Computed values

TlPbInCl6 in P312
functional: DFT-HSE06
calculated least direct gap: 4.12 eV
calculated band gap with spin-orbit coupling: 3.83 eV
calculated least direct gap with spin-orbit coupling: 3.96 eV

olivine-type Er$_2$ZnS$_4$
functional: DFT-HSE06
remark: 4f levels left out
calculated least direct gap: 3.35 eV

NaAmW2O8 in I-4
functional: DFT-r2SCAN
calculated least direct gap: 0.86 eV
calculated band gap with spin-orbit coupling: 0.44 eV

Rb$_3$BAs$_2$ in C2/c
functional: DFT-HSE06
calculated least direct gap: 2.39 eV
calculated band gap with spin-orbit coupling: 2.06 eV

C15H17ClN2 in P-1
functional: DFT-HSE06
calculated least direct gap: 4.43 eV
calculated band gap with spin-orbit coupling: 4.42 eV

CaScMo$_2$O$_8$ in I-4
functional: DFT-HSE06
calculated least direct gap: 1.84 eV

Ag2BrCl4 in C2/m
functional: DFT-HSE06
calculated least direct gap: 0.49 eV
calculated band gap with spin-orbit coupling: 0.45 eV
calculated least direct gap with spin-orbit coupling: 0.49 eV

CsMnCl$_4$ in C2/m
functional: DFT-HSE06
calculated least direct gap: 2.17 eV

Rb$_2$CuCdF$_6$ in P4/mmm
functional: DFT-HSE06
calculated least direct gap: 3.89 eV

Li$_6$NpO$_6$ in R-3m
functional: DFT-HSE06
calculated least direct gap: 4.32 eV

ZnIn2Se3S in P1
functional: DFT-HSE06
calculated least direct gap: 2.06 eV
calculated band gap with spin-orbit coupling: 1.97 eV

Cs4AuHF2 in P2/m
functional: r²SCAN+rVV10
calculated least direct gap: 2.56 eV
calculated band gap with spin-orbit coupling: 2.38 eV

SrScPuO$_6$ in P-31c
functional: DFT-HSE06
calculated least direct gap: 3.22 eV

CdMoTeO6 in P-421m
functional: DFT-HSE06
calculated least direct gap: 4.41 eV
calculated band gap with spin-orbit coupling: 4.28 eV
calculated least direct gap with spin-orbit coupling: 4.37 eV
measured: band gap 3.59 eV (tetragonal)

Sr$_3$SbP in Pnma
functional: DFT-HSE06
calculated least direct gap: 1.64 eV
calculated band gap with spin-orbit coupling: 1.56 eV
calculated least direct gap with spin-orbit coupling: 1.56 eV

EuDy$_2$S$_4$ in Pnma
functional: DFT-HSE06
remark: 4f levels left out
calculated least direct gap: 1.64 eV